{"compound": "δ-titanium nitride", "system": "P_{N}, site fraction 1/16", "method": "PBE", "ΔE_sub [eV]": 3.9}
{"compound": "In3GaP3As", "space_group": "Cm", "system": "Zn substituting for In (site 2 of 3), 1 in 12", "method": "r2SCAN", "ΔE_sub [eV]": 0.8}
{"compound": "In₃NPAs", "space_group": "P3m1", "system": "S_{N}, site fraction 1/4", "method": "MACE-MPA-0 (machine-learned potential)", "ΔE_sub [eV]": -2.2}
{"compound": "ordered Si₀.₈₇₅Ge₀.₁₂₅", "space_group": "Cm", "system": "As_{Ge}, site fraction 1/4", "method": "PBE", "remark": "doubtful: it includes the strain energy of another functional's geometry", "ΔE_sub [eV]": 0.3}
{"compound": "wurtzite silicon carbide", "system": "Al_{Si}, -0.75% (0001) epitaxial strain, dopant fraction 1/18", "method": "SevenNet-l3i5 (machine-learned potential)", "ΔE_sub [eV]": 0.7}
{"compound": "ordered W₀.₂₅Mo₀.₇₅S₂", "space_group": "Pmm2", "system": "Se_{S} (site 4 of 4), site fraction 1/16", "method": "rev-vdW-DF2", "ΔE_sub [eV]": 0.5}
{"compound": "rocksalt tantalum carbide", "space_group": "Fm3̄m", "system": "B_{C}, site fraction 1/16", "method": "SevenNet-l3i5 (machine-learned potential)", "ΔE_sub [eV]": 0.1}
{"compound": "ordered Ge₀.₂₅Si₀.₇₅", "space_group": "P3m1", "system": "Al_{Si} (next to 1 Ge and 3 Si), site fraction 1/27", "method": "LDA", "ΔE_sub [eV]": 0.6}
{"compound": "ordered Sn₀.₅Ge₀.₅O₂", "space_group": "Cmmm", "system": "Al_{Ge}, site fraction 1/4", "method": "PBEsol+D3(BJ)-ATM", "ΔE_sub [eV]": -1.6}
{"compound": "ordered Ga₀.₅Al₀.₅Sb₀.₂₅As₀.₇₅", "space_group": "C2", "system": "Cd_{Al} (next to 4 As), site fraction 1/12", "method": "MACE-MPA-0 (machine-learned potential)", "ΔE_sub [eV]": 0.6}
{"compound": "TiNbRu₄Al₂", "space_group": "R3̄m", "system": "Ge_{Al}, site fraction 1/8", "method": "PBEsol", "ΔE_sub [eV]": 0.1}
{"compound": "ordered In₀.₅Ga₀.₅P₀.₅As₀.₅", "space_group": "P3m1", "system": "Hg_{In} (next to 3 As and 1 P), site fraction 1/8", "method": "PBE", "remark": "doubtful: it includes the strain energy of another functional's geometry", "ΔE_sub [eV]": 1.1}
{"compound": "WC-type niobium nitride", "system": "C_{N}, +1.5% (0001) epitaxial strain, dopant fraction 1/18", "method": "MACE-MPA-0 (machine-learned potential)", "ΔE_sub [eV]": 2.1}
{"compound": "Cu2InGaSe4", "space_group": "I-4", "system": "Mg substituting for Cu (site 1 of 2), 1 in 8", "method": "PBEsol", "ΔE_sub [eV]": -0.8}
{"compound": "ordered SnS₁.₂₅Se₀.₇₅", "space_group": "Pm", "system": "Cl_{Se} (site 3 of 3), site fraction 1/6", "method": "PBEsol+D3(BJ)", "remark": "doubtful: it includes the strain energy of another functional's geometry", "ΔE_sub [eV]": -0.8}
{"compound": "ordered Ge₀.₃₇₅Si₀.₆₂₅", "space_group": "P3m1", "system": "Al_{Ge} (site 3 of 3), site fraction 1/12", "method": "revPBE", "ΔE_sub [eV]": 0.5}